reaction CH3C(CH)C(CH2)CH3* + O* → CH3C(C)C(CH2)CH3* + OH* on the Ru(10-15) surface
functional: r2SCAN+rVV10//rev-vdW-DF2
remark: the same calculation in rev-vdW-DF2 missed its lab check
reaction barrier referenced to the separately adsorbed reactants: 1.19 eV